DFT results

r2SCAN run on Cu3Ga3SnSe8 [P-4], (101) surface (remark: may be polar) finished: E_surf = 0.46 J/m^2
r²SCAN+rVV10 run on (210) orthorhombic RbSF5 surface [Pnma] finished: E_surf = 0.16 J/m^2
r2SCAN run on (10-11) rhombohedral YScO2 surface [R-3m] finished: E_surf = 1.28 J/m^2
r2SCAN run on (21-31) hexagonal ErFe4B surface [P6/mmm] finished: E_surf = 2.42 J/m^2
r2SCAN run on (010) orthorhombic Hg2ZnSe3 surface [Imm2] finished: E_surf = 0.20 J/m^2
r2SCAN run on (101) tetragonal Li2EuGeS4 surface [I-42m] finished: E_surf = 0.61 J/m^2
r2SCAN run on MnP-type IrSi [Pnma], (011) surface finished: E_surf = 1.67 J/m^2
r2SCAN run on BiMgO3 [P21/c], (100) surface (remark: perhaps lowered by a distortion) finished: E_surf = 0.70 J/m^2
r²SCAN+rVV10 run on (001) monoclinic Cu2Te3 surface [C2/m] finished: E_surf = 0.34 J/m^2
r²SCAN+U run on (111) tetragonal NiGaCrO4 surface [P4122] finished: E_surf = 2.00 J/m^2
r2SCAN run on (111) orthorhombic Pd4GeSb surface [Pnma] finished: E_surf = 1.00 J/m^2
r2SCAN run on (10-12) hexagonal Re2C surface [P63/mmc] finished: E_surf = 3.99 J/m^2